Simulation summary

According to RPBE, CuSn$_2$Sb$_3$ [#9] (remark: −0.27 eV on another face) has a DFT-RPBE adsorption energy E$_{ads}$ of H of 0.04 eV. According to RPBE, the (100) surface of LaIrSi$_3$ [#107] has a DFT-RPBE adsorption energy E$_{ads}$ of H of -0.28 eV, a ΔE_CH$_3$* (RPBE) of 0.49 eV and a H adsorption energy minus CH$_3$ adsorption energy (RPBE) of -0.77 eV. At the RPBE level, Hf$_2$Si [#140] shows a DFT-RPBE adsorption energy E$_{ads}$ of H of -0.88 eV. According to RPBE, the (001) surface of Cu$_2$SnSeS$_2$ [#9] (remark: relaxed again to a volume 9% larger than its try's) has a DFT-RPBE adsorption energy E$_{ads}$ of H of -0.22 eV. According to RPBE, the (110) surface of ThPd$_2$Zn$_9$ [#141] (slab: large) has a DFT-RPBE adsorption energy E$_{ads}$ of H of -0.216 eV. According to RPBE, the (010) surface of Sm$_3$Ru [#62] has a DFT-RPBE adsorption energy E$_{ads}$ of H of -0.80 eV, a DFT-RPBE adsorption energy E$_{ads}$ of N of -1.77 eV and a RPBE adsorption energy difference E$_{ads}$(H) − E$_{ads}$(N) of 0.964 eV. At the RPBE level, Nd4Bi3Te [I4/mmm] shows a DFT-RPBE adsorption energy E$_{ads}$ of H of 0.55 eV, a ΔE_OH* (RPBE) of -0.79 eV and a H adsorption energy minus OH adsorption energy (RPBE) of 1.34 eV. At the RPBE level, the (110) surface of Zr$_2$BN [#123] (slab: large) shows a DFT-RPBE adsorption energy E$_{ads}$ of H of -0.54 eV. According to RPBE, the (001) surface of Mg$_6$Pt$_5$Cu [#10] (slab: large) has a DFT-RPBE adsorption energy E$_{ads}$ of H of -0.31 eV, a ΔE_OH* (RPBE) of -0.70 eV and a H adsorption energy minus OH adsorption energy (RPBE) of 0.39 eV. According to RPBE, the (010) surface of MoSiB [#63] (slab: large) has a DFT-RPBE adsorption energy E$_{ads}$ of H of 0.03 eV. According to RPBE, the (001) surface of Ac$_7$Pt$_5$Tl [#63] has a DFT-RPBE adsorption energy E$_{ads}$ of H of -0.535 eV, a ΔE_CO* (RPBE) of -1.15 eV and a H adsorption energy minus CO adsorption energy (RPBE) of 0.62 eV. At the RPBE level, the (001) surface of PdGeSb [#61] shows a DFT-RPBE adsorption energy E$_{ads}$ of H of 0.19 eV. According to RPBE, the (100) surface plane of NdCu4Al8 intermetallic [I4/mmm, No. 139] has a DFT-RPBE adsorption energy E$_{ads}$ of H of -0.48 eV. At the RPBE level, the (112) surface of CrNi$_6$Cu [#123] shows a DFT-RPBE adsorption energy E$_{ads}$ of H of -0.49 eV, a DFT-RPBE adsorption energy E$_{ads}$ of S of -1.96 eV and a RPBE adsorption energy difference E$_{ads}$(H) − E$_{ads}$(S) of 1.47 eV. At the RPBE level, the (010) surface of BaMn$_2$O$_3$ [#71] shows a DFT-RPBE adsorption energy E$_{ads}$ of H of 0.33 eV, a ΔE_CH$_3$* (RPBE) of 0.85 eV and a H adsorption energy minus CH$_3$ adsorption energy (RPBE) of -0.52 eV. At the RPBE level, the (111) surface of Ni [Fm-3m] shows a DFT-RPBE adsorption energy E$_{ads}$ of H of -0.38 eV. At the RPBE level, the (001) surface of SrCaGe [#62] shows a DFT-RPBE adsorption energy E$_{ads}$ of H of -0.10 eV. According to RPBE, the (0001) surface of Ni$_2$As [#189] (slab: large) has a DFT-RPBE adsorption energy E$_{ads}$ of H of -0.45 eV, a DFT-RPBE adsorption energy E$_{ads}$ of S of -1.672 eV and a RPBE adsorption energy difference E$_{ads}$(H) − E$_{ads}$(S) of 1.23 eV. According to RPBE, TbPt2In [P63/mmc] has a DFT-RPBE adsorption energy E$_{ads}$ of H of -0.22 eV, a ΔE_OH* (RPBE) of -1.18 eV and a H adsorption energy minus OH adsorption energy (RPBE) of 0.96 eV. At the RPBE level, the (10-11) surface of Ni3S8 [R-3] shows a DFT-RPBE adsorption energy E$_{ads}$ of H of -0.068 eV, a ΔE_CO* (RPBE) of -0.26 eV and a H adsorption energy minus CO adsorption energy (RPBE) of 0.19 eV. According to RPBE, the (112) surface of TmPtGa$_5$ [#123] has a DFT-RPBE adsorption energy E$_{ads}$ of H of -0.13 eV. At the RPBE level, the (001) surface of Mg$_2$HfIn$_3$ [#123] shows a DFT-RPBE adsorption energy E$_{ads}$ of H of -0.43 eV, a DFT-RPBE adsorption energy E$_{ads}$ of O of -1.92 eV and a RPBE adsorption energy difference E$_{ads}$(H) − E$_{ads}$(O) of 1.49 eV. At the RPBE level, the (123) surface of Pd$_8$ZnSb$_2$ [#71] shows a DFT-RPBE adsorption energy E$_{ads}$ of H of -0.30 eV, a DFT-RPBE adsorption energy E$_{ads}$ of S of -0.784 eV and a RPBE adsorption energy difference E$_{ads}$(H) − E$_{ads}$(S) of 0.48 eV. At the RPBE level, the (0001) surface of La$_7$Pd$_3$ [#186] (slab: large) shows a DFT-RPBE adsorption energy E$_{ads}$ of H of -0.739 eV.